In<sub>3</sub>AsSb<sub>2</sub> in Cm by GGA-PBEsol => V/N 25.2 Å^3/atom
Al<sub>5</sub>CuNi<sub>2</sub>Co<sub>2</sub> in P2/m by SG4 => DOS within ~0.2 eV of E<sub>F</sub> 0.498 states/eV per atom
C12H10Cl2HgN2O4 in P-1, at 0.5 GPa by r²SCAN+D3(BJ) => calculated E<sub>g</sub> (direct) 2.407 eV
Ta6W5Ru in Immm by r²SCAN+rVV10 => DOS within ~0.4 eV of E<sub>F</sub> 0.527 states/eV per atom
Mg3HfTi2Ag6 in Cmmm, +2% uniaxial strain along [100] by PBEsol+DMFT => largest long-lived d-shell local moment in the paramagnetic state 0.795 μB, max. d-shell μ<sub>inst</sub> 1.823 μB, quasiparticle mass enhancement 1.564
C<sub>20</sub>H<sub>10</sub>F<sub>8</sub>O<sub>4</sub> in P-1 by LDA => calculated E<sub>g</sub> (direct) 2.409 eV
ordered Mg<sub>0.2</sub>Zn<sub>0.8</sub>Se<sub>0.4</sub>Te<sub>0.6</sub> in R3m by LDA => m<sub>h</sub>* (harmonic average over directions) 0.225 m_e
CaAg<sub>2</sub>SiS<sub>4</sub> in Pmn2<sub>1</sub> by PET-OMAD-S (machine-learned potential) => bulk modulus K 49 GPa